| crystal | symmetry | system | theory | remark | result |
|---|---|---|---|---|---|
| monoclinic zirconium(IV) oxide | P2_1/c, No. 14 | Ir-for-Zr substitution (IrZr), charge -2, spin 1/2, about C1 symmetry, nucleus: Zr with 7 O at 2.03 to 2.29 Å, 3.81 Å from the atom with the most spin | HSE06 | this charge is never the stable one | net unpaired spin inside the atomic Voronoi polyhedron 0.004 electrons; atomic d spin population ρd (PAW sphere) 0.003 electrons |
| Hf0.5Zr0.5O2 (polar orthorhombic, No. 29) doped with La on 3.12% of cation sites and F on 1.56% of anion sites | - | cell relaxed to zero stress, single Zr16Hf15LaO63F SQS, all units switched together via the tetragonal structure | PBEsol | the same calculation in r2SCAN+rVV10 missed its lab check; real films switch at far lower fields | intrinsic coercive field from max. dE/dP along the path, forward switching 12.5 MV/cm; intrinsic coercive field from the maximum slope of the switching path, backward 12.7 MV/cm |